DFT results

[r2SCAN with HSE06 band edges] baddeleyite-type TiO2 (space group P21/c), Ga on Ti's site, in the growth that favours it most: formation energy at the VBM for charge state +1 = 2.05 eV, formation energy at the VBM for charge state 0 = 2.45 eV, formation energy at the VBM for charge state -1 = 2.89 eV
[r2SCAN with HSE06 band edges] rhombohedral Ag3 N1 O3 Se1 (space group No. 161), substitutional F on the O site, in equilibrium with the competing phases the host would decompose into (remark: further charges may be stable): formation energy at the VBM for charge state -1 = 1.57 eV